formula	system	theory	remark	result
a-GaZnO (Ga:Zn = 1:1)	Ga atom (bonded to 5 O at 1.84 to 2.14 Å), defect-free, melt-quenched sample 2	HSE06 on r2SCAN geometries	such values missed their lab check; a learned potential made the glass	quadrupole coupling C_Q of ⁷¹Ga -13.9 MHz
initially bare α-Al2O3(0001), after adsorbing 2.9 HBr per nm²	removal of one surface atom as H2O(g), 1.37 nm² cell	HSE06//r2SCAN+rVV10	not checked against measurements; an upper bound	removal energy (at the easiest site found, with any ligands taken from the surface) 2.44 eV
step CoCl2(ad) + Al(ad) → AlCl(ad) + CoCl(ad) on the Al/Co termination of CoAl(110)	-	optB88-vdW//rev-vdW-DF2	the same calculation in rev-vdW-DF2 missed its lab check; the saddle is only one stage's, and another may be higher; a lower minimum lies just before the saddle; DFT didn't follow the whole path	activation barrier from the separately adsorbed reactants 0.02 eV
gaseous GaMe2(OAc)	name: (acetato)dimethylgallium	binary-encounter-Bethe (BEB) theory on Hartree-Fock orbitals with an ωB97M-V threshold	not checked against measurements	electron-impact ionization rate coefficient (Maxwellian electrons, kT = 2 eV) 2e-16 m³/s; electron-impact ionization rate coefficient (Maxwellian electrons, kT = 3 eV) 1.9e-15 m³/s; electron-impact ionization rate coefficient (Maxwellian electrons, kT = 5 eV) 1.5e-14 m³/s; electron-impact ionization rate coefficient (Maxwellian electrons, kT = 10 eV) 8.9e-14 m³/s